bare Cu(100), C atom (bonded to 3 H and Si; one of 3 alike) of intact adsorbed SiMe3Cl, coverage 0.99 per nm²
functional: r2SCAN+rVV10
d_min(C–H): 1.09 Å
longest C–H bond: 1.10 Å
r(C-Si): 1.85 Å
vertical position with respect to the top non-H surface atom prior to adsorption: 3.5 Å

Ti(CH3)Cl3* on Si-terminated C54-TiSi2(111) with 3.7 preadsorbed N(CH3)2* per nm², 1.36 nm² surface supercell
functional: rev-vdW-DF2
Bader charge on the adsorbate (net): -0.30 e
work-function difference between the surface with and without the adsorbate: 0.70 eV
highest harmonic wavenumber of the adsorbate: 3013 cm-1

alpha-germanium, sulfur–carbon complex (S_Ge–C_Ge), at the measured lattice, charge +1, spin 1/2, about C3v symmetry, nucleus: Ge with 4 Ge at 2.44 to 2.46 Å, 3.52 Å from the atom with the most spin, mean of 3 alike
functional: HSE
Voronoi atomic spin population ρ: 0.037 electrons
atomic s spin population ρs (PAW sphere): 0.004 electrons
p contribution to the site's PAW-sphere spin magnetisation: 0.021 electrons
integrated d spin density inside the atomic PAW sphere: 0.001 electrons

α-alumina [No. 167], interstitial ruthenium (Ru_i), charge +1, spin 1/2, about Ci symmetry, nucleus: Ru with 6 O at 2.08 to 2.23 Å and 2 Al at 2.23 to 2.24 Å, part of the defect and with the most spin
functional: DD-PBE0 on HSE06 geometries
Voronoi atomic spin population ρ: 0.778 electrons

amorphous In-Ga-Zn oxide (In:Ga:Zn = 2:1:3), O atom (bonded to 1 In, 1 Ga and 2 Zn; 3.03 Å from the defect) at an O vacancy with one H 3.7 Å away (charge +1; as H on metal; the missing O was bonded to 3 In and 2 Zn; the metals nearest to the vacant site are Zn at 2.2 Å, In at 2.2 Å, In at 2.3 Å, In at 2.5 Å and Zn at 2.5 Å)
functional: LAK on r2SCAN geometries
remark: such values missed their lab check; a learned potential made the glass
¹⁷O QCC (C_Q): 4.49 MHz

unsupported orthorhombic SnO2(100) film (α-PbO2 type, Pbcn, 2 cation layers), indexed with a = 4.7 Å, b = 5.7 Å, c = 5.2 Å, no adsorbates
functional: LDA on r2SCAN+rVV10 geometries
remark: not checked against measurements
surface energy γ (mean of both faces): 1.85 J/m2
relative energy with respect to the bulk rutile phase (P42/mnm): 1768.7 meV per cation
parent-crystal energy referenced to the bulk P42/mnm rutile phase: 36.8 meV per cation
absolute value of the vacuum-level discontinuity across the film: 0.00 eV

cubic zinc selenide [No. 216], [110] tensile deformation with full transverse and shear relaxation
functional: r²SCAN
remark: on a coarse k-mesh that may miss the band edges
band gap at the r2SCAN maximum stress: 1.23 eV

bare, unpassivated (-111) surface of the monoclinic polymorph of ZrO2, surface O atom (bonded to 2 Zr, and to Ti of the adsorbate; level with the adsorbate-free surface's top heavy atom; one of 2 alike) beside reacted TiI4 (split into I3Ti (on O and Zr) and I (on Zr)), 0.75 nm⁻² coverage
functional: HSE06 ΔSCF on r2SCAN+rVV10 geometries
remark: its lab check passed, but had no case like this; other products may be lower
O 1s core-level binding energy (CLBE, from the surface's pre-adsorption vacuum level, aligned to one measured peak): 535.52 eV
XPS chemical shift of O 1s from the substrate component: 0.34 eV